DFT (PBEsol) predicts that B2 ScZn (Pm-3m) has a logarithmic average phonon frequency ω_log of 16.2 meV and a λ⟨ω²⟩ of 131 meV². HSE06+D3 gives Cu9Ga13S24 (P-4) a theoretical minimum direct band gap of 2.36 eV, a ρ of 4.28 g cm⁻³ and a decomposition energy (negative if stable) of 30 meV/atom.